Simulation summary

formula  space group  system  theory  remark  isotropic hyperfine constant a_iso of ¹³⁹La [MHz]  ¹³⁹La dipolar hyperfine term A_dip (A∥ = A_iso + 2A_dip) [MHz]
hexagonal La2O3  P-3m1  V_La–Ge_La pair, charge -1, spin 1/2, about C1 symmetry, nucleus: La with 7 O at 2.35 to 2.69 Å, 2.69 Å from the atom with the most spin  DD-PBE0 on HSE06 geometries  this charge is never the stable one; the isotropic part lacks core polarization  -12.4  -1.40